Computed values

BaTl<sub>2</sub> (P6<sub>3</sub>/mmc, no. 194), spin polarisation off; DFT (r2SCAN); mass density 8.73 g cm⁻³; cohesive energy (E<sub>coh</sub>) 2.58 eV/atom; density of states at the Fermi level 0.117 per eV per atom
AlCrCl<sub>6</sub> (C2, no. 5); r2SCAN+U+rVV10 (remark: the magnetic order is undecided); maximum local moment m<sub>max</sub> 2.73 μB; μ<sub>0M</sub> 0.20 T; lowest energy among non-FM spin configurations, referenced to FM 0.0 meV per magnetic atom
CdSiAsP (I2<sub>1</sub>2<sub>1</sub>2<sub>1</sub>, no. 24); derived from AMSET without the carriers' screening of phonons (r2SCAN's bands fitted to HSE06's, with spin-orbit coupling), and from the phonons' Boltzmann equation (r2SCAN); maximum n-type thermoelectric figure of merit at 600 K (κ<sub>L</sub> scaled from 300 K) 0.301
BaLa2PtO5 (P4/mbm); DFT (r2SCAN); mass density 8.08 g cm⁻³; E<sub>hull</sub> (compound itself excluded from the hull) -41 meV per atom; cohesive energy (E<sub>coh</sub>) 6.21 eV/atom